Crystal & Symmetry & Method & Incompressibility [GPa] \\
\hline
La$_{4}$NiZn$_{3}$ & P4/mmm & DFT-r2SCAN & 53 \\
AuInSe$_{2}$ & P4$_{2}$/m & r²SCAN+rVV10 & 16 \\
Pd$_{7}$AsP$_{2}$ & I4/mmm & DFT-r2SCAN & 165 \\
ordered Mg$_{1.5}$Zn$_{0.5}$Au & P4/mmm & DFT-r2SCAN & 78 \\
Cr$_{8}$Mn & I4/mmm & DFT-r2SCAN & 80 \\
CaLa4Zn & P4/mmm & DFT-r2SCAN & 26 \\
Sr$_{2}$Ir$_{3}$PdAs$_{4}$ & P$\bar{4}$m2 & DFT-r2SCAN & 127 \\
LiSmO$_{2}$ & P2$_{1}$/c & DFT-r2SCAN & 121 \\
ScRuPtAl & Pmmm & DFT-r2SCAN & 184 \\
Nb3VC2As2 & P3m1 & DFT-r2SCAN & 214 \\
Hg3O2(SO4) & P31 & DFT-r2SCAN & 57 \\
Mg$_{2}$PtAu & P4/mmm & DFT-r2SCAN & 112 \\